MnPtAl (space group P-62m) / r2SCAN / magnetic moment 1.3 μB per atom
delafossite AgInO2 (space group R-3m) / r2SCAN+rVV10 / magnetic moment 0.0 μB per atom
half-Heusler FeTiTe / r2SCAN+rVV10 / magnetic moment 0.0 μB per atom
FeB-type titanium monosilicide (space group Pnma) / r2SCAN / magnetic moment 0.0 μB per atom
monoclinic AgGeSiP3 (space group Cm) / r2SCANh / magnetic moment 0.0 μB per atom
YAgW2O8 (space group C2/m) / HSE06 / magnetic moment 0.0 μB per atom
orthorhombic Tm6Ni2Si (space group Immm) / r2SCAN (remark: 4f moments left out; the magnetic order is undecided) / magnetic moment 0.0 μB per atom
tetragonal HgCd2 (space group I4/mmm) / r2SCAN / magnetic moment 0.0 μB per atom